First-principles data

Rb4SSe [P4/mmm, No. 123], (101) surface plane, 18.0 Å thin film / MS0 (remark: doubtful: it includes the strain energy of another functional's geometry) / surface energy 0.2 J/m2
Sn5Se6 [C2/m] / GGA-PBEsol / volume 27 Å³/atom
SrIn2N2 [P6_3/mmc, No. 194] / GGA-PBEsol / elastic constant C13 44.65 GPa / elastic constant C33 222.8 GPa / elastic constant C44 44.22 GPa / Poisson's ratio (Hill average) 0.245 / longitudinal speed of sound in a polycrystal 5.180 km/s / transverse speed of sound in a polycrystal 3.009 km/s
Cs2TcBr4I2 [I4/mmm], (100) surface, 15.5 Å film / PET-OMAD-S (machine-learned potential) / surface energy 0.1 J/m2
Pd2Cd [P-1] / GGA-PBEsol / density of states within about 0.4 eV of the Fermi level 0.537 states/eV per atom
Fe3Ru5Co2Ni4 [Amm2, No. 38] / PET-OMat-S (machine-learned potential) / bulk modulus 141 GPa
Mg3Nb2O8 [C2/m], F substituting for O (next to 1 Nb), 1 in 16 / GGA-PBEsol (remark: doubtful: differences from other cells or methods may come from unequal k-meshes, smearings or other settings) / largest spin moment on one atom 0.402 μB
Ti2Cl3Br3 [P-62m, No. 189], neutral Va_Ti, relative to the pure elements, supercell of 24 atoms / optB88-vdW / formation energy 2.5 eV